DFT results

Rh in Fm-3m, F atom adsorption on the (111) surface, F adsorbed at the close-packed B step (triangular microfacet) of unreconstructed stepped (332) with 12.3 Å wide terraces, coordinated to 1 edge Rh, one adsorbate every 8.0 Å along the step by PBEsol (remark: not checked against measurements; on a coarse k-mesh; may be a saddle) -> energy above its best site at the step 0.17 eV